Simulation summary

Q: What does r2SCAN give for Ba2Mg (P4/mmm)?
A: The electrons per atom (filled shells, Ba 5p) is 6.0 and the band centre from the Fermi level (filled shells, Ba 5p) is -14.54 eV.

Task: estimate the r2SCAN+rVV10 result for C₁₇H₇BrMnNO₄ (P1̄, no. 2).
Answer: mean Bader charge (N) -1.32 e, mean Bader charge (H) 0.07 e, mean Bader charge (Mn) 1.15 e, mean Bader charge (C) 0.27 e, mean Bader charge (O) -1.21 e and mean Bader charge (Br) -0.08 e